Computed values

With B2GP-PLYP-D3(BJ)//ωB97X-D3(BJ), we obtain for the gas-phase electron-impact dissociative ionization C5F10O + e⁻ → F⁺ + CF3C(O)C(CF3)2 + 2e⁻ (parent molecule: perfluoro(3-methyl-2-butanone)) (remark: this method's mean absolute error is over its lab check's limit) a thermochemical threshold Eth(0 K) of 21.76 eV.
Calculations on the gas-phase dissociative electron attachment e⁻ + nPrCHO → CH2CHO⁻ + C2H5 (parent molecule: butanal) with ωB97M-V//ωB97X-D3(BJ) (remark: not checked against measurements) yield a thermochemical threshold Eth(0 K) of 1.68 eV.
Calculations on electron-impact ion-pair formation from gas-phase YH2(NH2) giving YH(NH2)⁺ and H⁻ with ωB97M-V//ωB97X-D3(BJ) (remark: not checked against measurements) yield a thermochemical threshold Eth(0 K) of 8.09 eV.
With PBE0-D3(BJ)//ωB97X-D3(BJ), we obtain for the gas-phase dissociative ionization e⁻ + NiCp2 → NiCp + Cp⁺ + 2 e⁻ (remark: not checked against measurements) a thermochemical threshold Eth(0 K) of 11.73 eV.
With ωB97M-V//ωB97X-D3(BJ), we obtain for electron-impact ion-pair formation from gas-phase CoF2(OH) giving CoF(OH)⁺ and F⁻ (remark: not checked against measurements) a thermochemical threshold Eth(0 K) of 9.94 eV.
Calculations on the gas-phase dissociative ionization e⁻ + nHexNH2 → CH3CH2CH2CH2CH2CHNH2 + H⁺ + 2 e⁻ (parent molecule: hexylamine) with ωB97M-V//ωB97X-D3(BJ) yield a thermochemical threshold Eth(0 K) of 17.31 eV.
Calculations on the reaction TiH2F2(g) + e⁻ → TiHF2(g) + H⁻(g) with B2GP-PLYP-D3(BJ)//ωB97X-D3(BJ) (remark: not checked against measurements) yield a thermochemical threshold Eth(0 K) of 1.81 eV.
With r2SCAN-D4//ωB97X-D3(BJ), we obtain for gas-phase dissociative attachment (e + ZnCl2(PH3) → PH3 + ZnCl2⁻) (remark: not checked against measurements) a thermochemical threshold Eth(0 K) of -0.74 eV.
Calculations on the gas-phase ion-pair formation e⁻ + Si(nPr)(OMe)2 → Si(OMe)2⁺ + nPr⁻ + e⁻ with r2SCAN-D4//ωB97X-D3(BJ) (remark: not checked against measurements) yield a thermochemical threshold Eth(0 K) of 10.11 eV.
Calculations on the dissociative attachment process e + AsOBr3 → Br + AsOBr2⁻ in the gas phase with B2GP-PLYP-D3(BJ)//ωB97X-D3(BJ) (remark: not checked against measurements) yield a thermochemical threshold Eth(0 K) of -2.01 eV.
With ωB97M-V//ωB97X-D3(BJ), we obtain for the gas-phase dissociative ionization e⁻ + SnCpCl3 → SnCl3 + Cp⁺ + 2 e⁻ (remark: not checked against measurements) a thermochemical threshold Eth(0 K) of 10.51 eV.
Calculations on the gas-phase dissociative electron attachment e⁻ + ZnH(NHtBu) → Zn(NHtBu) + H⁻ with PBE0-D3(BJ)//ωB97X-D3(BJ) (remark: not checked against measurements) yield a thermochemical threshold Eth(0 K) of 2.76 eV.
Calculations on the gas-phase EI fragmentation CHF=CF + e⁻ → [CHFC]⁺ + F + 2e⁻ (parent molecule: 1,2-difluorovinyl radical) with CCSD(T)//ωB97X-D3(BJ) (remark: not checked against measurements) yield a thermochemical threshold Eth(0 K) of 15.35 eV.
Calculations on the gas-phase ion-pair formation e⁻ + ZrClBr2 → ZrBr2⁺ + Cl⁻ + e⁻ with CCSD(T)//ωB97X-D3(BJ) (remark: not checked against measurements) yield a thermochemical threshold Eth(0 K) of 8.90 eV.
Calculations on the gas-phase dissociative electron attachment e⁻ + SnCl(OEt) → Sn(OEt) + Cl⁻ with ωB97M-V//ωB97X-D3(BJ) (remark: not checked against measurements) yield a thermochemical threshold Eth(0 K) of 0.60 eV.
With PBE0-D3(BJ)//ωB97X-D3(BJ), we obtain for the gas-phase dissociative electron attachment e⁻ + GaMe(Me-amd) → Ga(Me-amd)⁻ (rearranged) + CH3 (Me-amd: N,N'-dimethylacetamidinato) (remark: not checked against measurements) a thermochemical threshold Eth(0 K) of 1.47 eV.
With PBE0-D3(BJ)//ωB97X-D3(BJ), we obtain for the gas-phase ion-pair formation e⁻ + SiMe2(NMe2)2 → SiMe(NMe2)2⁺ + CH3⁻ + e⁻ (remark: not checked against measurements) a thermochemical threshold Eth(0 K) of 9.04 eV.
With ωB97M-V//ωB97X-D3(BJ), we obtain for the gas-phase ion-pair formation e⁻ + SiEt(OMe)2 → Si(OMe)2⁺ + C2H5⁻ + e⁻ (remark: not checked against measurements) a thermochemical threshold Eth(0 K) of 10.22 eV.
With B2GP-PLYP-D3(BJ)//ωB97X-D3(BJ), we obtain for the gas-phase electron-impact dissociative ionization WHCl5 + e⁻ → H⁺ + WCl5 + 2e⁻ (remark: not checked against measurements) a thermochemical threshold Eth(0 K) of 14.90 eV.
Calculations on the gas-phase dissociative electron attachment e⁻ + SnH2(NHMe2) → SnH2⁻ + HNMe2 with CCSD(T)//ωB97X-D3(BJ) (remark: not checked against measurements) yield a thermochemical threshold Eth(0 K) of -0.10 eV.
With ωB97M-V//ωB97X-D3(BJ), we obtain for the gas-phase dissociative electron attachment e⁻ + Hf(NH2)(NMe2)2 → Hf(NMe2)2 + NH2⁻ (remark: not checked against measurements) a thermochemical threshold Eth(0 K) of 3.54 eV.
Calculations on the gas-phase dissociative ionization e⁻ + ZrCpCl3 → ZrCpCl2 + Cl⁺ + 2 e⁻ with B2GP-PLYP-D3(BJ)//ωB97X-D3(BJ) (remark: not checked against measurements) yield a thermochemical threshold Eth(0 K) of 17.68 eV.
Calculations on the reaction ZrOF(g) + e⁻ → ZrO(g) + F⁻(g) with ωB97M-V//ωB97X-D3(BJ) (remark: not checked against measurements; a ground state's spin is unsure; spin-contaminated) yield a thermochemical threshold Eth(0 K) of 2.95 eV.
Calculations on the gas-phase ion-pair formation e⁻ + Al(SiH3)3 → Al(SiH3)2⁺ + SiH3⁻ + e⁻ with ωB97M-V//ωB97X-D3(BJ) (remark: not checked against measurements) yield a thermochemical threshold Eth(0 K) of 7.69 eV.
Calculations on the gas-phase dissociative ionization e⁻ + GaEtCl → GaCl⁺ + C2H5 + 2 e⁻ with B2GP-PLYP-D3(BJ)//ωB97X-D3(BJ) (remark: not checked against measurements) yield a thermochemical threshold Eth(0 K) of 10.52 eV.
Calculations on electron-impact ion-pair formation from gas-phase MoFCl4 giving MoCl4⁺ and F⁻ with PBE0-D3(BJ)//ωB97X-D3(BJ) (remark: not checked against measurements) yield a thermochemical threshold Eth(0 K) of 8.81 eV.
With B2GP-PLYP-D3(BJ)//ωB97X-D3(BJ), we obtain for the gas-phase ion-pair formation e⁻ + AgCl(CNMe) → Ag(CNMe)⁺ + Cl⁻ + e⁻ (CNMe: methyl isocyanide) (remark: not checked against measurements) a thermochemical threshold Eth(0 K) of 6.43 eV.
Calculations on the gas-phase ion-pair formation e⁻ + PCl2(NHtBu) → PCl(NHtBu)⁺ + Cl⁻ + e⁻ with r2SCAN-D4//ωB97X-D3(BJ) (remark: not checked against measurements) yield a thermochemical threshold Eth(0 K) of 6.47 eV.
With ωB97M-V//ωB97X-D3(BJ), we obtain for the gas-phase dissociative ionization e⁻ + Ir(MeCp)(cod) → Ir(MeCp)⁺ + cod + 2 e⁻ (cod: 1,5-cyclooctadiene) (remark: not checked against measurements) a thermochemical threshold Eth(0 K) of 11.40 eV.
With r2SCAN-D4//ωB97X-D3(BJ), we obtain for the gas-phase dissociative ionization e⁻ + VO(OMe)2 → V(OMe)2 + O⁺ + 2 e⁻ (remark: not checked against measurements) a thermochemical threshold Eth(0 K) of 20.11 eV.
Calculations on dissociative ionization of gaseous SiF3(NH3) by electron impact to give SiF3 + NH3⁺ + 2 e⁻ with ωB97M-V//ωB97X-D3(BJ) (remark: not checked against measurements) yield a thermochemical threshold Eth(0 K) of 10.58 eV.
With PBE0-D3(BJ)//ωB97X-D3(BJ), we obtain for CH3⁻ formation from gaseous C2H5I by electron-induced ion-pair dissociation, leaving CH2I⁺ (parent molecule: iodoethane) (remark: not checked against measurements) a thermochemical threshold Eth(0 K) of 12.26 eV.